Computed values

Formula	Space group	Case	experiment	Theory	Remark	Result
orthorhombic Ti5Hf3N4	Amm2, orthorhombic	-	-	PBEsol	-	density of states within about 0.4 eV of the Fermi energy 0.484 states/eV per atom
bcc Ta	-	-	plasma energy 6.2 eV	LAK	-	density of states within about 0.4 eV of the Fermi energy 1.202 states/eV per atom; orientationally averaged unscreened plasma frequency 8.454 eV; ρ × λ (directional average) 4.623 10⁻¹⁶ Ω m²
cubic Cd3ZnO4	Pm-3m, cubic	-	-	PBEsol	-	density of states within about 0.4 eV of the Fermi energy 0.047 states/eV per atom
orthorhombic Mo7WN8	Pmm2, orthorhombic	point defect V_{Mo}[0] (site 5 of 5), 32-atom cell	-	r²SCAN	-	density of states within about 0.4 eV of the Fermi energy 0.371 states/eV per atom
orthorhombic MoTa	Cmmm, orthorhombic	point defect V_{Ta}[0], 32-atom cell	-	r2SCAN+SOC	-	density of states within about 0.4 eV of the Fermi energy 0.713 states/eV per atom
orthorhombic SnSi3C2Ge2	Pmm2, orthorhombic	point defect P_{Ge} (2-fold site), under +3% of biaxial strain in the (001) plane (on the ordered crystal's own axes), 1 in 8	-	PBEsol	-	density of states within about 0.4 eV of the Fermi energy 0.237 states/eV per atom
ScTaInC	P-6m2	neutral Ta vacancy, 32-atom cell	-	PBE	-	density of states within about 0.4 eV of the Fermi energy 0.498 states/eV per atom
tetragonal TaTiSr2O6	P4/mmm, tetragonal	point defect Sn_{Ti}, 1 in 4	-	r²SCAN	-	density of states within about 0.4 eV of the Fermi energy 0.213 states/eV per atom
Ag	Cmcm	-	-	PBE+D3(BJ)	-	density of states within about 0.4 eV of the Fermi energy 0.260 states/eV per atom
monoclinic In2SbGa6Al3P12	C2, monoclinic	-	-	PBEsol	-	density of states within about 0.4 eV of the Fermi energy 0.096 states/eV per atom
monoclinic PdPtSi	C2/m, monoclinic	point defect In_{Pd}, 1 in 8	-	LAK	-	density of states within about 0.4 eV of the Fermi energy 0.441 states/eV per atom
InZr2C MAX phase	P6_3/mmc, hexagonal	point defect Zn_{In}, 12.5% Zn	-	RPBE	-	density of states within about 0.4 eV of the Fermi energy 0.392 states/eV per atom
AgCu2Sn	P-6m2	In substituting for Sn, 1 in 8	-	LDA	-	density of states within about 0.4 eV of the Fermi energy 0.401 states/eV per atom
tetragonal NiFe2	I4/mmm, tetragonal	point defect V_{Fe}[0], under -0.5% of biaxial strain in the (001) plane, 27-atom cell	-	r2SCAN+rVV10	-	density of states within about 0.4 eV of the Fermi energy 0.612 states/eV per atom; spin polarization ratio near the Fermi energy -55.79 %; M_tot per cell 51.26 μB; highest spin moment of any atom 2.837 μB
NaAlTe2	Amm2	-	-	LDA	-	density of states within about 0.4 eV of the Fermi energy 0.354 states/eV per atom
tetragonal Co3Nb	P4/mmm, tetragonal	point defect Pt_{Co} (site 1 of 2), under -2% of biaxial strain in the (001) plane, 4.17% Pt	-	PBE	-	density of states within about 0.4 eV of the Fermi energy 1.034 states/eV per atom
tetragonal Pt	I4/mmm, tetragonal	point defect H_{i}[0], under -1% of biaxial strain in the (001) plane, 27-atom cell	-	PBE	doubtful	density of states within about 0.4 eV of the Fermi energy 1.459 states/eV per atom
orthorhombic Nb2Zr2TiHfN6	Amm2, orthorhombic	-	-	PBEsol	-	density of states within about 0.4 eV of the Fermi energy 0.413 states/eV per atom
monoclinic Al3Ga2	C2/m, monoclinic	point defect Sn_{Ga}, 1 in 16	-	r²SCAN	-	density of states within about 0.4 eV of the Fermi energy 0.355 states/eV per atom
rhombohedral Si5CGe4	R3m, rhombohedral	-	-	GFN1-xTB (tight binding)	-	density of states within about 0.4 eV of the Fermi energy 0.096 states/eV per atom
FeB-type HfSi	Pnma, orthorhombic	point defect V_{Si}[0], 32-atom cell	-	PBE	-	density of states within about 0.4 eV of the Fermi energy 0.414 states/eV per atom
tetragonal In2Ag9Au	P4/mmm, tetragonal	point defect In_{Ag}[0] (site 2 of 4), 24-atom cell	-	vdW-DF	doubtful	density of states within about 0.4 eV of the Fermi energy 0.307 states/eV per atom
fluorite-type CuAl2	Fm-3m, cubic	-	-	PBEsol	-	density of states within about 0.4 eV of the Fermi energy 0.272 states/eV per atom
trigonal AlGa5N5P	P3m1, trigonal	point defect O_{N} (site 1 of 5), 6.67% O	-	PBE	-	density of states within about 0.4 eV of the Fermi energy 0.101 states/eV per atom